Within binary-encounter-Bethe (BEB) theory on Hartree-Fock orbitals with an ωB97M-V threshold, gaseous InH2(hmds) (name: (bis(trimethylsilyl)amido)dihydridoindium) (remark: this method missed its lab check) is found to have a maximum total electron ionization cross section σ_max of 29.8 Å².
Within r2SCAN+rVV10, RuCp2 adsorbed on hydroxylated monoclinic ZrO2(-111), with 2.3 terminal OH, 2.3 bridging OH and 2.3 H2O per nm² (undissociated, 0.75 molecules/nm²) (remark: not checked against measurements) is found to have a binding energy to the surface (negative if bound) of -0.81 eV.
the transition state for the gas-phase ligand-exchange reaction NbI₅ + SiH₂Cl₂ → NbHI₄ + SiHCl₂I (singlet PES) was studied in ωB97X-D3(BJ), where its breaking Nb–I bond length equals 2.88 Å, its MBO(Nb–I) for the breaking bond equals 0.68, its breaking Si–H bond length equals 1.65 Å, its MBO(Si–H) for the breaking bond equals 0.37, its forming Nb–H bond length equals 1.80 Å and its Mayer bond order of the incipient Nb···H bond equals 0.48.
Within LAK on r2SCAN geometries, an O atom (bonded to 2 In and 1 Zn; 3.93 Å from the defect) at an O vacancy holding one H (charge -1; as H on metal; the missing O was bonded to 4 In; nearest metals In at 2.0 Å, In at 2.5 Å, In at 2.5 Å, Ga at 2.7 Å and In at 3.2 Å) in amorphous In-Ga-Zn-O (In:Ga:Zn = 10:1:1) (remark: such values missed their lab check; a learned potential made the glass; it may ionize in a larger cell; metals trap two of the electrons, and in HSE06 such forms are almost never as stable as charge +1; includes a lasting rearrangement of the glass) is found to have a NQCC C_Q for ¹⁷O of 2.55 MHz.
Within dielectric-dependent r2SCAN hybrid on r2SCAN geometries, Mg substituting for Al at the Al core of a 90° Shockley partial in AlAs [F-43m] (Burgers vector 1/6⟨112⟩, line along ⟨110⟩, glide plane (111), core structure: glide set, with the double-period reconstruction, one defect per 16.1 Å of line) (remark: the same calculation in r2SCAN missed its lab check in Si; includes the potential of a charged line, which depends on the cell) is found to have a defect–dislocation binding energy at midgap E_F, q = +1 at the core and q = -1 in the bulk, positive for attraction of 0.74 eV.
Within B2GP-PLYP-D3(BJ)//ωB97X-D3(BJ), the gas-phase ion-pair formation e⁻ + TeCl(NiPr2) → Te(NiPr2)⁺ + Cl⁻ + e⁻ (remark: not checked against measurements; a ground state's spin is unsure) is found to have a thermochemical threshold at 0 K of 6.20 eV.
Within rev-vdW-DF2, an ordered monolayer of the amine C12H27N (R-NH2 → RNH2*, R = dodecyl) on bare CoSi2(111), ending in a Si-Co-Si trilayer (5.47 molecules per square nanometre, with 2 in the computational cell) (remark: this kind of calculation missed its lab check; such changes were mostly too negative; not every molecule is bonded to the surface) is found to have a ΔWF upon coating of -2.67 eV.
An F atom (bonded to C, and to Al of the surface) of intact adsorbed CH3F on bare (0001) surface of α-Al₂O₃ (at a coverage of 0.73/nm²) was studied in r2SCAN+rVV10, where its bond length d(F-C) equals 1.46 Å, its F(adsorbate)-Al(surface) bond distance equals 1.89 Å and its height h above the top non-H atom of the adsorbate-free slab equals 2.1 Å.
Within HSE, a tin–zirconium defect pair (Sn_Hf–Zr_Hf) in monoclinic HfO₂ [P2₁/c] (charge -1, spin 1/2, about C1 symmetry, nucleus: Zr with 7 O at 2.02 to 2.27 Å, part of the defect, 3.87 Å from the atom with the most spin) (remark: this charge is never the stable one; the isotropic part is numerically unsure by about 3 MHz; the isotropic part lacks core polarization) is found to have an A(⁹¹Zr) principal value (smallest in magnitude) of 0.13 MHz, a zirconium-91 principal hyperfine coupling (intermediate in magnitude) of -0.87 MHz and a ⁹¹Zr hyperfine interaction tensor eigenvalue of greatest magnitude of -3.19 MHz.
A Ga atom (bonded to 5 O at 1.89 to 2.17 Å) in amorphous In-Ga-Zn-O (In:Ga:Zn = 3:1:1) (undefected host, quenched structure no. 6) was studied in r2SCAN with semicore states (remark: such values missed their lab check; a learned potential made the glass), where its C_Q (e²qQ/h) of ⁷¹Ga equals 16.2 MHz.
Li/Al co-doped zinc-blende ZnO (16.7% Li and 16.7% Al, as fractions of cation sites) (zero stress, one Zn₃₂Li₈Al₈O₄₈ special quasirandom structure (SQS)) was studied in r2SCAN+rVV10, where its effective coordination number of oxygen equals 3.7 and its mean bond length around O equals 1.908 Å.
The reaction Si-H* + Sn(iPr)(NMe2)3 → Si-Sn(iPr)(NMe2)2* + HNMe2 (ligand exchange on a hydrogen-ended surface) on H-terminated Si(100)-(2×1) with one H per dimer atom (cell area 1.18 nm²) was studied in RPBE//r2SCAN+rVV10 (remark: not checked against measurements; includes a rearrangement after desorption), where its overall barrier E_b (biggest climb from any state to a downstream state, up to and including desorption) equals 1.16 eV.
Within LAK ΔSCF on r2SCAN geometries, an In atom (with a share of the trapped electrons; neighbours O at 2.07, 2.16, 2.33 and 2.63 Å; nearest metal In at 2.94 Å; 2.13 Å from the defect) at interstitial H (charge -1; as a hydroxyl; nearest metals In at 2.1 Å, In at 2.4 Å, In at 2.4 Å, In at 2.7 Å and In at 2.8 Å) in amorphous ternary oxide containing indium and gallium in a mole ratio of 2 to 1 (remark: not checked against measurements; a learned potential made the glass; the structure isn't a minimum in HSE06; it may ionize in a larger cell; metals trap two of the electrons, and in HSE06 such forms are almost never as stable as charge +1; without the cell's charged background, about 0.2 eV higher per unit of positive charge) is found to have a XPS chemical shift ΔE_b of the In 3d level relative to its mean in the defect-free film of -0.59 eV.
An O atom (bonded to 1 In, 1 Ga and 2 Zn; 3.76 Å from the defect) at an O vacancy holding one H (charge -1; as H on metal; the missing O was bonded to 1 In, 1 Ga and 1 Zn; nearest metals Ga at 1.5 Å, Zn at 1.7 Å, In at 2.3 Å, Zn at 3.0 Å and Zn at 3.3 Å) in low-density amorphous InGaZnO₄ (5.24 g/cm³) was studied in r²SCAN (remark: not checked against measurements; a learned potential made the glass; it may ionize in a larger cell; metals trap two of the electrons, and in HSE06 such forms are almost never as stable as charge +1; without the cell's charged background, about 0.2 eV higher per unit of positive charge; with the core hole its sign may differ), where its initial-state contribution to the O 1s binding energy shift from the average over O atoms in the defect-free film equals -0.06 eV and its defect-induced initial-state shift in the O 1s binding energy of the same atom equals -0.11 eV.
a pair of identically oriented GaSe monolayers undergoing interlayer slip from AbbA BccB to AbbA CaaC stacking (biaxial strain of -2%, stacking sequence read from the bottom up, capital letters denote anions) was studied in rev-vdW-DF2 (remark: not checked against measurements; sensitive to the choice of valence shells), where its shear-type domain boundary energy (Frenkel-Kontorova) equals 0.654 eV/nm, its tensile DW energy (FK model) equals 1.073 eV/nm and its domain wall width w_tensile (FK model) equals 7.46 nm.
Within ωB97X-D3(BJ), the activated complex in the gas-phase protolytic reaction between SnCl₂I₂ and HI that yields SnClI₃ and HCl (singlet PES) is found to have a breaking Sn–Cl bond length of 2.51 Å, a MBO(Sn–Cl) for the breaking bond of 0.64, a breaking H–I bond length of 1.90 Å, a MBO(H–I) for the breaking bond of 0.47, a forming Sn–I bond length of 2.95 Å and a Mayer bond order of the incipient Sn···I bond of 0.61.
an isolated pair of neutral Os and Tl atoms (lowest electronic state found, head-on collision, by centre-of-mass energy) was studied in scalar-relativistic PBE0 (remark: not checked against measurements; lacks spin-orbit coupling, which matters here), where its internuclear separation at closest approach for E = 1 eV equals 2.098 Å, its internuclear separation at closest approach for E = 3 eV equals 1.998 Å, its internuclear separation at closest approach for E = 10 eV equals 1.810 Å, its internuclear separation at closest approach for E = 30 eV equals 1.573 Å and its internuclear separation at closest approach for E = 100 eV equals 1.288 Å.
A boron–phosphorus defect pair (B_Ge–P_Ge) in zincblende SiGe [F-43m] (an ordered alloy, charge 0, Cs symmetry, atom: the defect's B, with 4 Si as neighbours) was studied in r²SCAN, where its maximum eigenvalue of the atom's 3×3 on-site Hessian block (all other atoms frozen) equals 12.4 eV/Å², its self-force constant along the middle principal axis with the rest of the lattice frozen equals 12.1 eV/Å² and its on-site IFC (softest axis, other atoms fixed) equals 11.0 eV/Å².
Within r2SCAN+rVV10, polar orthorhombic (Pca21) HfO₂ with La on 6.25% of the cation sites and P on 6.25% of the cation sites (zero stress, one Hf₂₈La₂P₂O₆₄ special quasirandom structure (SQS)) (remark: the polar phase is strongly distorted) is found to have an effective coordination number of oxygen of 2.9 and a mean bond length around O of 2.049 Å.
Within HSE06 ΔSCF on r2SCAN geometries, a hafnium–vacancy defect pair (Hf_Si–V_N) in β-Si₃N₄ (charge -3, on the N site with 3 Si at 1.73 to 1.74 Å, atom: N with 2 Si at 1.65 to 1.67 Å and 1 Hf at 2.05 Å, 2.1 Å from the defect) (remark: such values missed their lab check) is found to have a N 1s XPS chemical shift vs. the equivalent site in the defect-free crystal of -2.84 eV and a N 1s XPS chemical shift vs. the mean of all nitrogen sites in the defect-free crystal of -3.14 eV.
Within r2SCAN ΔSCF, an arsenic–hydrogen defect pair (As_Te–Hᵢ) in CdTe (charge 0, atom: Cd with 1 As at 2.62 Å and 3 Te at 2.86 to 2.87 Å, 2.6 Å from the defect) (remark: such values missed their lab check, which had only other elements) is found to have a Cd 3d core-level binding energy shift from the defect-free crystal of -0.19 eV, an initial-state Cd 3d binding-energy shift with respect to the pristine crystal of -0.17 eV and a final-state contribution to the Cd 3d core-level shift relative to the perfect crystal of -0.02 eV.
an O vacancy near the SiO₂/Si(001) interface (model 3) (5.7 Å into the amorphous SiO2 from interface 1, total charge 0, reaction: Si-Si + NH3 → Si-NH2 + H-Si) was studied in r²SCAN (remark: one path at one site in one model; an end point may not be fully relaxed; may include a change elsewhere in the stack; the path dips below its start; not checked against measurements), where its E_FS − E_IS equals -1.13 eV.
Zinc in an interstitial position in Nb₄N₃ [I4/mmm] was studied in optB86b-vdW on r2SCAN geometries (remark: not checked against measurements), where its solution energy of Zn relative to bulk Zn equals 3.44 eV.
the scission of the Si–Si bond in the Si native oxide model cluster SiH(OSiH₃)₂-SiH₃ by aqueous OH⁻ (extra explicit waters: 3, etchant: 1 M, mechanism: associative) was studied in PBE0-D3(BJ)/SMD//B3LYP-D4 (remark: this method missed its lab check), where its ΔG_TS1 referenced to the separate reactants (Si–O bond making and H transfer, T = 25 °C) equals 40.1 kJ/mol.